Calculated properties

formula	functional	result
Cu Σ13(510) GB (structure 2) with one O interstitial at site 2	r2SCAN	segregation energy per defect -1.01 eV; grain-boundary energy γ_GB 0.57 J m-2; grain boundary excess volume 0.582 Å; resistance-area product 0.57 fΩ m²
Σ19(331) Rh GB with S_i (site 1, supercell ×2)	r2SCAN	segregation energy per defect -2.12 eV; grain boundary excess volume 0.588 Å
a (20-21) grain boundary in Ru with O in hole 1	r2SCAN	segregation energy per defect -1.24 eV; grain-boundary energy γ_GB 0.19 J m-2; grain boundary excess volume 0.386 Å; resistance-area product 0.823 fΩ m²
Cu Σ17(410) GB with interstitial C at site 2 and substitutional C at the large-volume site	LDA (VASP, on a learned potential's structure, mesh ang: 32)	segregation energy per defect -1.09 eV; grain-boundary energy γ_GB -0.25 J m-2